Computed values

Crystal; Symmetry; Theory; Theoretical energy gap [eV]
LiScO2; I41/amd; DD-r2SCANH; 6.95